| Formula | Symmetry | Theory | Result |
|---|---|---|---|
| Zr2IrPt5 | Pbam, no. 55 | r2SCAN | interband ε2 (0.5 eV) 25; interband ε2 (0.75 eV) 21; interband ε2 (1 eV) 19; interband ε2 (1.25 eV) 22; interband ε2 (1.5 eV) 32; interband ε2 (2 eV) 25 |
| WC-type CrC | P-6m2 | r2SCAN | interband ε2 (3 eV) 24; interband ε2 (5 eV) 11 |
| Sr2PdGa3Sn4 | P-4m2 | r2SCAN | interband ε2 (0.5 eV) 66; interband ε2 (0.75 eV) 38; interband ε2 (1 eV) 31; interband ε2 (1.25 eV) 21; interband ε2 (1.5 eV) 21; interband ε2 (2 eV) 22 |
| Zr2Pd9In | I4mm, no. 107 | r2SCAN | interband ε2 (0.5 eV) 42; interband ε2 (0.75 eV) 29; interband ε2 (1 eV) 26; interband ε2 (1.25 eV) 29; interband ε2 (1.5 eV) 21; interband ε2 (2 eV) 33 |
| LaPd3Ga | Imma, no. 74 | r2SCAN | interband ε2 (3 eV) 12; interband ε2 (5 eV) 5.7 |
| Ta8Nb2Au | C2/m, no. 12 | r2SCAN | interband ε2 (3 eV) 15; interband ε2 (5 eV) 15 |
| Hf3CoPd2Zn3 | P-62m, no. 189 | r2SCAN | interband ε2 (0.5 eV) 61; interband ε2 (0.75 eV) 37; interband ε2 (1 eV) 29; interband ε2 (1.25 eV) 27; interband ε2 (1.5 eV) 30; interband ε2 (2 eV) 17 |
| Sr2Au2Ga | C2/m | r2SCAN | interband ε2 (3 eV) 8.4; interband ε2 (5 eV) 4.9 |
| shandite-type Ni3In2S2 | - | r2SCAN | interband ε2 (3 eV) 9.1; interband ε2 (5 eV) 5.9 |
| RhCuGe | P4/nmm, no. 129 | r2SCAN | interband ε2 (3 eV) 12; interband ε2 (5 eV) 8.6 |
| BaCaCu2P2 | P-3m1, no. 164 | r2SCAN | interband ε2 (3 eV) 13; interband ε2 (5 eV) 6.4 |
| Nb2Rh3Pt3 | Pmmm | r2SCAN | interband ε2 (3 eV) 39; interband ε2 (5 eV) 8.3 |